Computed values

## NaFeAs (P4/nmm), (001) biaxial strain, ε = -3%
PBE results
remark: doubtful
density of states N(E) averaged over approximately E_F ± 0.2 eV: 0.592 states/eV per atom

## WMoN2 (P-6m2), shear strain of +3.6% between the [1-100] and [0001] directions
optB88-vdW results
density of states N(E) averaged over approximately E_F ± 0.2 eV: 0.438 states/eV per atom

## Pt3TeSe5 (P3m1), +4.5% biaxial strain parallel to (0001), zero out-of-plane strain
MS2 results
remark: doubtful: the average over energy may be far from the value at the Fermi level itself, and can even change the other way
density of states N(E) averaged over approximately E_F ± 0.2 eV: 0.259 states/eV per atom

## V2GaN (P63/mmc)
PBEsol results
density of states N(E) averaged over approximately E_F ± 0.2 eV: 0.777 states/eV per atom

## ScZnTlC2 (P-4m2)
RPBE results
remark: doubtful
density of states N(E) averaged over approximately E_F ± 0.2 eV: 0.269 states/eV per atom

## ThAu2 (P6/mmm), under 1.5 GPa
r2SCAN+SOC results
density of states N(E) averaged over approximately E_F ± 0.2 eV: 0.528 states/eV per atom
mean magnitude of the group velocity on the Fermi surface: 5.013 10⁵ m/s

## Mg2PbPBr3 (P4/mmm)
PBE results
density of states N(E) averaged over approximately E_F ± 0.2 eV: 0.120 states/eV per atom

## KCu2Se2 (I4/mmm)
WC results
density of states N(E) averaged over approximately E_F ± 0.2 eV: 0.506 states/eV per atom

## BaSi2 (I41/amd)
revPBE results
density of states N(E) averaged over approximately E_F ± 0.2 eV: 0.328 states/eV per atom

## Cr3ZrCN3 (P3m1), using the Cr3RuCN3 cell parameters
PBEsol results
density of states N(E) averaged over approximately E_F ± 0.2 eV: 0.661 states/eV per atom

## hexagonal close-packed Pt
PBE results
density of states N(E) averaged over approximately E_F ± 0.2 eV: 1.849 states/eV per atom

## Ir6PbGe (P-6m2)
optB88-vdW results
remark: doubtful
density of states N(E) averaged over approximately E_F ± 0.2 eV: 0.631 states/eV per atom